DFT results

compound & case & functional & remark & transition level above valence band of amorphous In2O3 (+3/+2) [eV] \\
\hline
S-decorated O vacancy near the interface of amorphous HfO2 on amorphous In2O3 & distance from interface 1 into the amorphous In2O3: 6.5 Å & HSE06 & one site in one model; the glass itself may hold the carrier; includes a wider rearrangement of the stack; this method missed its lab check & 0.74 \\